DFT results

Cs₂ZrSe₃ (cesium zirconium selenide) (space group Cmcm, orthorhombic) by r2SCAN and r2SCAN+rVV10 → electronic contribution to the dielectric constant 4.61, lattice contribution to the static dielectric constant 5.08, index of refraction (n) 2.15, birefringence 0.433, reflectance in the transparent region below the gap 0.133, α_e 28.8 Å³ per formula unit
BaBS3 (space group P1) by r2SCAN and r2SCAN+rVV10 → electronic contribution to the dielectric constant 4.43, lattice contribution to the static dielectric constant 4.36, index of refraction (n) 2.11, birefringence 0.349, reflectance in the transparent region below the gap 0.127, α_e 16.0 Å³ per formula unit
Li₂CuO₂ (lithium copper oxide) (space group C2/m, monoclinic) by HSE06 → electronic contribution to the dielectric constant 3.62, index of refraction (n) 1.90, birefringence 0.305, reflectance in the transparent region below the gap 0.097, α_e 5.08 Å³ per formula unit
okayamalite (Ca₂SiB₂O₇) by r2SCAN → electronic contribution to the dielectric constant 2.99, lattice contribution to the static dielectric constant 5.79, index of refraction (n) 1.73, birefringence 0.003, reflectance in the transparent region below the gap 0.072, α_e 11.6 Å³ per formula unit
Sr₃Ga₂P₄ (strontium gallium phosphide) (space group C2/c, monoclinic) by r2SCAN → electronic contribution to the dielectric constant 8.18, lattice contribution to the static dielectric constant 8.25, index of refraction (n) 2.86, birefringence 0.202, reflectance in the transparent region below the gap 0.232, α_e 37.8 Å³ per formula unit
Ti₂RuPdSb₂ (titanium ruthenium palladium antimonide) (space group I4̄2d, tetragonal) by r2SCAN → electronic contribution to the dielectric constant 19.2, lattice contribution to the static dielectric constant 9.85, index of refraction (n) 4.38, birefringence 0.015, reflectance in the transparent region below the gap 0.395, α_e 23.7 Å³ per formula unit
CsPbCO₃F (space group P6̄m2, hexagonal) by HSE06 → electronic contribution to the dielectric constant 3.02, index of refraction (n) 1.74, birefringence 0.130, reflectance in the transparent region below the gap 0.073, α_e 12.2 Å³ per formula unit
VF2 (space group P42/mnm) by HSE06 → electronic contribution to the dielectric constant 2.42, index of refraction (n) 1.55, birefringence 0.023, reflectance in the transparent region below the gap 0.047, α_e 2.87 Å³ per formula unit
MgAl₂Te₄ (magnesium aluminum telluride) (space group I4̄, tetragonal) by HSE06 → electronic contribution to the dielectric constant 6.30, index of refraction (n) 2.51, birefringence 0.037, reflectance in the transparent region below the gap 0.185, α_e 34.4 Å³ per formula unit
Ca₂MnF₆ (calcium manganese fluoride) (space group P4₂/mnm, tetragonal) by r2SCAN+U and HSE06 → electronic contribution to the dielectric constant 2.05, lattice contribution to the static dielectric constant 4.63, index of refraction (n) 1.43, birefringence 0.029, reflectance in the transparent region below the gap 0.031, α_e 8.28 Å³ per formula unit
NiVO₃ (nickel vanadium oxide) (space group P1̄, triclinic) by HSE06 → electronic contribution to the dielectric constant 5.72, index of refraction (n) 2.39, birefringence 0.249, reflectance in the transparent region below the gap 0.168, α_e 7.17 Å³ per formula unit
K₂B₆H₆ (space group Fm3̄m, cubic) by HSE06 → electronic contribution to the dielectric constant 2.73, index of refraction (n) 1.65, birefringence 0.000, reflectance in the transparent region below the gap 0.060, α_e 14.8 Å³ per formula unit
Zn₄P₆S₁₈ (space group C2/m, monoclinic) by r2SCAN and r2SCAN+rVV10 → electronic contribution to the dielectric constant 4.85, lattice contribution to the static dielectric constant 1.62, index of refraction (n) 2.20, birefringence 0.255, reflectance in the transparent region below the gap 0.141, α_e 84.1 Å³ per formula unit
CaYCuSe₃ (calcium yttrium copper selenide) (space group Cmcm, orthorhombic) by r2SCAN → electronic contribution to the dielectric constant 7.07, lattice contribution to the static dielectric constant 9.50, index of refraction (n) 2.66, birefringence 0.145, reflectance in the transparent region below the gap 0.205, α_e 22.3 Å³ per formula unit
Mg₂V₃O₈ (magnesium vanadium oxide) (space group C2/m, monoclinic) by HSE06 → electronic contribution to the dielectric constant 4.54, index of refraction (n) 2.13, birefringence 0.441, reflectance in the transparent region below the gap 0.131, α_e 17.8 Å³ per formula unit
MnSe₂O₈ (space group C2/m, monoclinic) by HSE06 → electronic contribution to the dielectric constant 3.56, index of refraction (n) 1.89, birefringence 0.593, reflectance in the transparent region below the gap 0.094, α_e 16.2 Å³ per formula unit
wolframite-type MnMoO4 (space group P2/c) by r2SCAN+U and HSE06 → electronic contribution to the dielectric constant 5.53, lattice contribution to the static dielectric constant 11.2, index of refraction (n) 2.35, birefringence 0.223, reflectance in the transparent region below the gap 0.162, α_e 9.85 Å³ per formula unit [experimental value: MnMoO4 (C2/m): refractive index = 2.11 (mean index, strongly birefringent)]
MoCoSeO₆ (space group P2₁2₁2, orthorhombic) by HSE06 → electronic contribution to the dielectric constant 4.40, index of refraction (n) 2.10, birefringence 0.267, reflectance in the transparent region below the gap 0.126, α_e 13.9 Å³ per formula unit
GdVO₃ (gadolinium vanadium oxide) (space group Pc, monoclinic) by HSE06 → electronic contribution to the dielectric constant 4.97, index of refraction (n) 2.23, birefringence 0.027, reflectance in the transparent region below the gap 0.145, α_e 8.16 Å³ per formula unit
La2TiO5 (space group Pnma) by r2SCAN → electronic contribution to the dielectric constant 4.24, lattice contribution to the static dielectric constant 30.1, index of refraction (n) 2.06, birefringence 0.058, reflectance in the transparent region below the gap 0.120, α_e 15.4 Å³ per formula unit
Mg₃PN (space group R3̄c, rhombohedral) by r2SCAN (remark: has imaginary modes) → electronic contribution to the dielectric constant 7.65, index of refraction (n) 2.77, birefringence 0.019, reflectance in the transparent region below the gap 0.220, α_e 11.8 Å³ per formula unit, highest polar LO phonon frequency 637 cm-1
BiNbO4 (space group Cmc21) by HSE06 → electronic contribution to the dielectric constant 5.45, index of refraction (n) 2.34, birefringence 0.126, reflectance in the transparent region below the gap 0.160, α_e 11.9 Å³ per formula unit
BiS₂ (bismuth sulfide) (space group C2/m, monoclinic) by r2SCAN and r2SCAN+rVV10 → electronic contribution to the dielectric constant 8.90, lattice contribution to the static dielectric constant 30.4, index of refraction (n) 2.98, birefringence 0.640, reflectance in the transparent region below the gap 0.248, α_e 13.8 Å³ per formula unit
cubic CdO₂ (space group Pa3̄, cubic) by HSE06 → electronic contribution to the dielectric constant 3.52, index of refraction (n) 1.88, birefringence 0.000, reflectance in the transparent region below the gap 0.093, α_e 4.09 Å³ per formula unit